Compound & Symmetry & Case & Theory & Remark & Result \\
\hline
TeF$_{4}$ & P2$_{1}$2$_{1}$2$_{1}$, orthorhombic & (100)-oriented surface, top layer F, then F and TeF, from the bulk band edges & HSE06 & - & CBM depth below vacuum 2.90 eV \\
AsTe$_{2}$ & C2/m, monoclinic & - & r²SCAN+rVV10 & - & depth of the monolayer valence band maximum below the vacuum level 4.75 eV; electron affinity of the monolayer 4.14 eV; layer thickness d (between outermost atomic centres) 3.38 Å; repeat distance per layer in the bulk 5.02 Å; nearest atom-pair distance across the interlayer gap 3.18 Å \\
ordered inverse spinel Zn$_{2}$TiO$_{4}$ & - & (100)-oriented surface, top layer half a layer of Zn, then 2 O, from the bulk band edges & HSE06 & - & CBM depth below vacuum 2.31 eV \\
Mn$_{2}$TiV$_{3}$(PO$_{4}$)$_{6}$ & R3, rhombohedral & - & r2SCAN & - & atomic volume 12.2 Å³/atom \\
ordered In$_{0.5}$Al$_{0.5}$N & Pmc2$_{1}$, orthorhombic & (100)-oriented surface, top layer AlN, then InN, from the bulk band edges & r2SCAN & - & ionization energy 6.13 eV \\
ordered Hf$_{0.25}$Ti$_{0.75}$O$_{2}$ & P$\bar{1}$, triclinic & Hf-site vacancy & r²SCAN with HSE06 band edges & - & double donor level (+2/+1) above E$_{v}$ 0.88 eV; double donor level (+2/+1) below E$_{c}$ 3.18 eV; donor level (+1/0) above E$_{v}$ 1.00 eV; donor level (+1/0) below E$_{c}$ 3.06 eV; acceptor level (0/−1) above E$_{v}$ 1.60 eV; acceptor level (0/−1) below E$_{c}$ 2.45 eV \\
baddeleyite-type TiO2 & P21/c & Si on Ti's site & r²SCAN with HSE06 band edges & - & zero-phonon energy for electron capture at a centre of charge +1 3.07 eV; Franck–Condon relaxation energy on electron trapping by the +1 charge state 0.68 eV; mean energy of the phonons coupled to electron capture by a center of charge +1 68 meV; lower-bound estimate of the Huang–Rhys parameter S for electron trapping in charge state +1 10.0; classical CC-diagram barrier to nonradiative electron trapping by a defect of charge +1 2.10 eV; luminescence band maximum for radiative capture of an electron by the defect with charge +1 2.39 eV \\
Ba3Sb4O & P21/c & (011) surface, ending in Sb over Sb, from the bulk band edges & HSE06 & - & ionization energy 4.55 eV \\
CoSO$_{4}$ & Pnma, orthorhombic & (110)-oriented surface, top layer O, then O & r²SCAN+U & - & surface relaxation Δz of the outer O atoms (relative to the slab center, outward positive) 0.06 Å \\
Bi$_{7}$Nb$_{3}$O$_{18}$ & P1, triclinic & Nb-site Cr, 1a (0.83, 0.64, 0.79) & r²SCAN with HSE06 band edges & - & donor level (+1/0) above E$_{v}$ 1.05 eV; donor level (+1/0) below E$_{c}$ 2.21 eV \\
AgBiSCl$_{2}$ & Cmcm, orthorhombic & Cl-site vacancy & DD-RSH-CAM & further charges may be stable & transition level (+1/−1) above E$_{v}$ 2.26 eV; transition level (+1/−1) below E$_{c}$ 0.26 eV \\
CsTmS$_{2}$ & R$\bar{3}$m, rhombohedral & Tm self-interstitial & HSE06 & 4f levels left out & triple donor level (+3/+2) above E$_{v}$ 2.14 eV; triple donor level (+3/+2) below E$_{c}$ 0.86 eV; double donor level (+2/+1) above E$_{v}$ 2.39 eV; double donor level (+2/+1) below E$_{c}$ 0.61 eV \\